Simulation summary

A (010)-oriented surface of FeCoNi [No. 44] (t$_{film}$ = 7.0 Å) was studied in GGA-PBEsol, where its magnetic moment equals 1.69 μB/atom.
Within GGA-PBE, an Al atom occupying a Si lattice site (site 2 of 2) in titanium orthosilicate [No. 3] (1 out of 6) is found to have a net spin moment of the cell of 1 μB and a largest spin moment on one atom of 0.090 μB.
Within PET-OMat-S (machine-learned potential), a (100)-oriented surface of monoclinic cobalt monogermanide (t$_{film}$ = 11.6 Å) is found to have a surface energy of 1.65 J/m2.
Within GGA-PBEsol, B2 FeRh [Pm-3m] is found to have a lattice constant a of 2.964 Å, a density of 10.13 g/cm³, a mean distance to the nearest neighbour of 2.567 Å and a mean distance from Rh to its 8 nearest neighbours of 2.567 Å. In experiments on FeRh (Pm-3m), a = 2.986 Å (CsCl type, furnace cooled from 1000 C).
Within GGA-PBE, the (001) surface of FeSi-type OsSi [P213] (11.9 Å film) (remark: doubtful: it includes the strain energy of another functional's geometry) is found to have a surface energy of 2.74 J/m2.
Within WC, a (001)-oriented surface of CdAl$_{5}$ [No. 10] (t$_{film}$ = 7.2 Å) is found to have a work function of 4.03 eV.
Within GGA-PBEsol, a (10$\bar{1}$0)-oriented surface of rubidium hexafluorostannate [No. 164] (t$_{film}$ = 10.7 Å) is found to have an ionization potential of 7.16 eV.
Within GGA-PBE, a neutral Pt vacancy (next to 6 Ni, 2 Pt and 4 Sb) in Pt$_{3}$Ni$_{3}$Sb$_{2}$ [No. 115] (32-atom cell, chemical potentials of the pure elements) (remark: doubtful: it includes the strain energy of another functional's geometry) is found to have a formation energy of 0.18 eV.
Within PBEsol+D3(BJ), the (11-20) surface of Si2CGe [P3m1] (8.7 Å film) is found to have a work function of 4.40 eV.
Within GGA-PBE, the (10-10) surface of Al6As5P [P31m] (18.1 Å film) is found to have a surface energy of 0.65 J/m2.
Within GGA-PBEsol, the (110) surface of CuIn4 [Ccce] (5.4 Å film) is found to have a surface energy of 0.55 J/m2.
Within GGA-PBE, a Bi atom occupying a Se lattice site in ordered W$_{0.25}$Mo$_{0.75}$S$_{1.5}$Se$_{0.5}$ [No. 25] (1 out of 4) (remark: doubtful: it includes the strain energy of another functional's geometry) is found to have a substitution energy of 2.13 eV.
An In atom occupying a Si lattice site (site 1 of 4) in ordered Ge$_{0.5}$Si$_{2}$Sn$_{0.5}$C$_{2}$ [No. 8] (1 out of 12) was studied in r²SCAN (remark: doubtful), where its density of states within about 0.4 eV of the Fermi level equals 0.041 states/eV per atom.
Within PBE+D3(BJ), orthorhombic silicon disulfide [No. 72] is found to have a calculated widest gap near the Fermi level of 2.630 eV and a calculated gap between filled and empty levels of 2.630 eV.
Within rev-vdW-DF2, a (11$\bar{2}$0)-oriented surface of TaSiC$_{2}$ [No. 160] (t$_{film}$ = 9.6 Å) is found to have a density of states within about 0.2 eV of the Fermi level of 0.245 states/eV per atom.
As substituting for Se in Ga2TeSe [R3m] (under -0.5% of biaxial strain in the (0001) plane (on the ordered crystal's own axes), 7.69% As) was studied in PBE+D3(BJ), where its lattice constant a equals 3.919 Å, its lattice constant c equals 24.08 Å, its mean distance from the doped site to its 3 nearest neighbours equals 2.468 Å and its change in volume per atom equals -1.266 %.